DFT results

We ran PW91 on PdNi2 (space group C2/c) (+0.8% biaxial strain in the (010) plane) and found that its electronic density of states near the Fermi level (within about 0.2 eV) is 1.639 states/eV per atom, its DOS spin polarization near E_F is -78.79 % and its maximum local spin moment is 0.706 Bohr magnetons.
When ZrSiTe (space group P4/nmm) is calculated with PBE+SOC, the electronic density of states near the Fermi level (within about 0.2 eV) is 0.272 states/eV per atom.
When CsBiO₃ (space group Pm3̄m, no. 221) (on the lattice of RbBiO3) is calculated with DFT-LDA (remark: doubtful), the electronic density of states near the Fermi level (within about 0.2 eV) is 0.523 states/eV per atom.
When RhCu (space group P6̄m2, no. 187) is calculated with DFT-LDA, the electronic density of states near the Fermi level (within about 0.2 eV) is 1.379 states/eV per atom, the average electron speed at the Fermi level is 2.675 10⁵ m/s and the maximum local spin moment is 0.000 Bohr magnetons.
When fluorite-type CoSi₂ (space group Fm3̄m, no. 225) is calculated with GGA-PBEsol, the electronic density of states near the Fermi level (within about 0.2 eV) is 0.341 states/eV per atom and the average electron speed at the Fermi level is 7.549 10⁵ m/s.
We ran RPBE on Nb₃Ga₂ (space group P4/mbm, no. 127) and found that its electronic density of states near the Fermi level (within about 0.2 eV) is 0.409 states/eV per atom.
We ran GGA-PBEsol on SrCo₂P₂ (space group I4/mmm, no. 139) (+1.6% uniaxial strain along [001]) and found that its electronic density of states near the Fermi level (within about 0.2 eV) is 0.781 states/eV per atom, its DOS spin polarization near E_F is 27.83 %, its maximum local spin moment is 0.256 Bohr magnetons and its E_strain is 0.930 meV/atom.
When HfZrNiSi2 (space group I-4m2) is calculated with GGA-PBE, the electronic density of states near the Fermi level (within about 0.2 eV) is 0.834 states/eV per atom.
When Ga₂PSb (space group R3̄m, no. 166) is calculated with WC, the electronic density of states near the Fermi level (within about 0.2 eV) is 0.444 states/eV per atom and the average electron speed at the Fermi level is 9.168 10⁵ m/s.
We ran GGA-PBE on ScAg2 (space group I4/mmm) (on the lattice of ScCu2) and found that its electronic density of states near the Fermi level (within about 0.2 eV) is 0.330 states/eV per atom, its average electron speed at the Fermi level is 5.606 10⁵ m/s, its direction-averaged Drude plasma frequency is 4.658 eV, its intraband plasma frequency ω_p (E ∥ ab) is 4.948 eV, its ħω_p,c is 4.016 eV and its directionally averaged resistivity–mean free path product is 14.77 10⁻¹⁶ Ω m².
When Co3PdSi4 (space group R3) (at 12 GPa) is calculated with GGA-PBE, the electronic density of states near the Fermi level (within about 0.2 eV) is 0.406 states/eV per atom.
When CsCl-type RuSi (space group Pm-3m) (at 3 GPa) is calculated with GGA-PBEsol (remark: doubtful), the electronic density of states near the Fermi level (within about 0.2 eV) is 0.111 states/eV per atom.
When Ga3NPSb (space group P3m1) is calculated with GGA-PBEsol, the electronic density of states near the Fermi level (within about 0.2 eV) is 0.200 states/eV per atom.
We ran GGA-PBE on BaCu (space group P63/mmc) (+1.2% biaxial strain in the (11-20) plane) and found that its electronic density of states near the Fermi level (within about 0.2 eV) is 0.666 states/eV per atom, its E_strain is 1.046 meV/atom and its mean biaxial stress (tension positive) is 0.397 GPa.
When PbGe3 (space group P-4m2) (on the lattice of SnGe3) is calculated with DFT-LDA (remark: doubtful), the electronic density of states near the Fermi level (within about 0.2 eV) is 0.107 states/eV per atom.
When antiperovskite Mn4N (space group Pm-3m) is calculated with WC (remark: doubtful), the electronic density of states near the Fermi level (within about 0.2 eV) is 1.009 states/eV per atom, the DOS spin polarization near E_F is 55.86 % and the maximum local spin moment is 2.797 Bohr magnetons. When Mn4N (Pm-3m) is measured, the ordered moment is 3.85 μB (ε, for Mn, 77 K, corner site Mn I (0,0,0), neutron diffraction).
We ran GGA-PBE on TaV₂MoO₆ (space group R3, no. 146) (-1% uniaxial strain along [0001]) and found that its electronic density of states near the Fermi level (within about 0.2 eV) is 0.474 states/eV per atom, its DOS spin polarization near E_F is 76.03 %, its maximum local spin moment is 1.478 Bohr magnetons, its E_strain is 0.741 meV/atom and its σ (uniaxial, tension positive) is -2.059 GPa.
We ran PBE+D3(BJ) on SbVAs₂F₂ (space group P6̄m2, no. 187) (on the lattice of SbNbAs2F2) and found that its electronic density of states near the Fermi level (within about 0.2 eV) is 0.515 states/eV per atom.
When AuBe5-type LuCu₅ (-1% biaxial strain in the (001) plane) is calculated with GGA-PBE, the electronic density of states near the Fermi level (within about 0.2 eV) is 0.525 states/eV per atom.
We ran GGA-PBE on AuCuSn₂ (space group P6̄m2, no. 187) (-1% uniaxial strain along [1-100]) and found that its electronic density of states near the Fermi level (within about 0.2 eV) is 0.340 states/eV per atom.
When W₂GeSi₃ (space group Amm2, no. 38) (+2% uniaxial strain along [100]) is calculated with GGA-PBEsol (remark: doubtful: the k-mesh, or the interpolation on it, may be too coarse), the electronic density of states near the Fermi level (within about 0.2 eV) is 0.122 states/eV per atom.
We ran LAK on NbWO₅ (space group Amm2, no. 38) and found that its electronic density of states near the Fermi level (within about 0.2 eV) is 0.529 states/eV per atom.
We ran GGA-PBE on BaCrSb₂ (space group I4/mmm, no. 139) and found that its electronic density of states near the Fermi level (within about 0.2 eV) is 0.764 states/eV per atom and its maximum local spin moment is 3.280 Bohr magnetons.
We ran r²SCAN on hexagonal FeTe (space group P6₃/mmc, no. 194) (-0.5% uniaxial strain along [0001]) and found that its electronic density of states near the Fermi level (within about 0.2 eV) is 0.819 states/eV per atom, its average electron speed at the Fermi level is 3.413 10⁵ m/s, its DOS spin polarization near E_F is -36.12 % and its maximum local spin moment is 2.213 Bohr magnetons. Experimentally, unstrained FeTe (P4/nmm) has an ordered moment of 2.3 μB (for Fe, approximate).
We ran GGA-PBE on Mn₃PtNi₂Sb₃ (space group P3m1, no. 156) and found that its electronic density of states near the Fermi level (within about 0.2 eV) is 0.246 states/eV per atom, its DOS spin polarization near E_F is 92.07 % and its maximum local spin moment is 3.663 Bohr magnetons.
We ran PBE+D3(BJ) on AuSbSSe (space group R3m) and found that its electronic density of states near the Fermi level (within about 0.2 eV) is 0.706 states/eV per atom and its average electron speed at the Fermi level is 4.125 10⁵ m/s.
We ran GGA-PBEsol on CaHfCd6 (space group P4/mmm) and found that its electronic density of states near the Fermi level (within about 0.2 eV) is 0.588 states/eV per atom.
When Nb₂InC MAX phase is calculated with GGA-PBE, the electronic density of states near the Fermi level (within about 0.2 eV) is 0.462 states/eV per atom.
We ran rev-vdW-DF2 on SnReS₄ (space group P3m1, no. 156) and found that its electronic density of states near the Fermi level (within about 0.2 eV) is 0.432 states/eV per atom, its DOS spin polarization near E_F is 71.17 % and its maximum local spin moment is 0.772 Bohr magnetons.
When CoNiGeSi (space group Pm) (+1% uniaxial strain along [001]) is calculated with GGA-PBEsol, the electronic density of states near the Fermi level (within about 0.2 eV) is 0.371 states/eV per atom, the E_strain is 0.496 meV/atom and the σ (uniaxial, tension positive) is 1.523 GPa.
When Y2Al5In (space group I4/mmm) is calculated with GGA-PBEsol, the electronic density of states near the Fermi level (within about 0.2 eV) is 0.370 states/eV per atom.
When fcc Ti is calculated with GGA-PBEsol, the electronic density of states near the Fermi level (within about 0.2 eV) is 1.647 states/eV per atom, the average electron speed at the Fermi level is 3.569 10⁵ m/s, the polycrystalline shear modulus in the Voigt-Reuss-Hill approximation is 37.33 GPa, the E_Hill is 101.0 GPa, the elastic stiffness c11 is 138.9 GPa and the elastic stiffness c12 is 101.4 GPa. As measured, Ti (P63/mmc) has a shear modulus of 44.8 GPa (polycrystal, annealed). As measured, Ti (hcp, P63/mmc) has a Young's modulus of 116 GPa.